Computed values

extra zinc atom in a low-density model of amorphous SiO₂, charge state 0, ground-state site in each structural model, averaged over models
functional: r2SCAN
remark: the glass is a bond-switching model
atoms-in-molecules (AIM) charge on Zn: 0.07 e
net spin magnetization: 0 μ_B

ZnO (zinc oxide), Cu_Zn–Vac_O, q = +1
functional: r2SCAN
atoms-in-molecules (AIM) charge of one zinc atom 3.7 Å from the defect's center: 1.27 e
avg. Bader charge (2 Zn sites, 3.9 Å from defect center): 1.27 e
avg. Bader charge (2 O sites, 3.9 Å from defect center): -1.26 e
avg. Bader charge (2 O sites, 4.3 Å from defect center): -1.26 e

bare Cu(111) slab, Zn atom (bonded to 2 Cl, and to 3 Cu of the surface) of intact adsorbed ZnCl2, adsorbate coverage of 1.14 per nm²
functional: r²SCAN on r²SCAN+rVV10 geometries
remark: at best metastable, as a reacted form is lower
ground-state Bader charge of Zn: 0.70 e
QTAIM charge of Zn in the presence of the core hole, including the hole's charge: 0.91 e
screening electrons gained by the adsorbate with the core hole (Bader count, which overstates charge transfer): 0.82

additional zinc atom in the amorphous WN matrix, geometry-optimized from the largest cavities, site average
functional: r2SCAN
remark: a learned potential made the glass
Bader effective charge of Zn at the easiest hop's saddle, positive for electron loss: 0.90 e
Bader volume of Zn at the saddle point of the lowest-barrier hop: 10.2 Å3
m_Zn at the transition state (TS) of the lowest-barrier hop: 0.0 μ_B
minimum Zn–neighbour separation at the saddle point of the most facile hop: 1.92 Å